DFT results

Formula & Symmetry & Case & Functional & Remark & Result \\
\hline
rutile hafnium(IV) oxide & - & neutral vacancy on the Hf sublattice, Hf-rich case, periodic cell with 24 atoms & MACE-MPA-0+D3(BJ) (machine-learned potential) & doubtful & formation energy 17.14 eV \\
Al₄As₃P & P4̄3m, no. 215 & - & PET-MAD-S 1.6+D3(BJ) (machine-learned potential) & - & formation energy -0.62 eV/atom \\
SnGe & Pmma, no. 51 & (001) surface plane, H-passivated thin film, t = 12.3 Å & LDA & - & surface energy relative to the bulk and H2 molecules 0.526 J/m² \\
thortveitite-type indium digermanate & - & (110) surface plane, 10.5 Å thick film & LDA & doubtful: it includes the strain energy of another functional's geometry & surface energy 1.16 J/m2 \\
MgIn₃ & I4/mmm, no. 139 & (100) surface plane, 11.5 Å thick film & PBEsol & - & density of states within about 0.2 eV of the Fermi level 0.403 states/eV per atom \\
Pb₅S₄Se & C2/m, no. 12 & (010) surface plane, 4.3 Å thick film & PBE & - & surface energy 0.17 J/m2 \\
GaAlAsP & Cm, no. 8 & (010) surface plane, 5.9 Å thick film & HSE06@PBE & - & computed band gap 1.08 eV \\
Ba₂TiNbO₆ & P4/mmm, no. 123 & - & PBE & - & density of states within about 0.4 eV of the Fermi level 0.215 states/eV per atom \\
MoSi₅C₆ & Cm, no. 8 & substitutional P on the C site (site 6 of 6), 1 out of 18 & RPBE & - & density of states within about 0.4 eV of the Fermi level 0.150 states/eV per atom \\
zirconium(III) nitride & P3̄m1, no. 164 & substitutional O on the N site, 1 out of 18 & PBEsol & - & density of states within about 0.4 eV of the Fermi level 0.392 states/eV per atom \\
MoSTe & Cm, no. 8 & - & GLLB-SC & - & computed smallest direct gap 1.502 eV \\
SnGe₄SeTe₄ & Cm, no. 8 & neutral vacancy on the Te sublattice (site 1 of 4), 30-atom cell, chemical potentials of the pure elements & r²SCAN & doubtful: it includes the strain energy of another functional's geometry & formation energy 2.73 eV \\
TaSi₄C₅ & R3m, no. 160 & substitutional As on the C site (site 3 of 5), 1 out of 20 & GFN1-xTB (tight binding) & - & density of states within about 0.4 eV of the Fermi level 0.255 states/eV per atom \\
ilmenite cadmium metatitanate & R3̄, no. 148 & (101̄1) surface plane, 17.3 Å thick film & PBEsol & - & surface energy 1.08 J/m2 \\
PtPdTe₂Se₂ & P3m1, no. 156 & neutral Pd self-interstitial, 36-atom cell, chemical potentials of the pure elements & PET-OMat-S (machine-learned potential) & - & formation energy 0.06 eV \\
C38-type manganese aluminum germanide & - & (100) surface plane, 5.8 Å thick film & PBEsol & - & density of states within about 0.2 eV of the Fermi level 0.788 states/eV per atom; spin polarisation near the Fermi level -21.84 %; largest spin moment on one atom 2.360 μB \\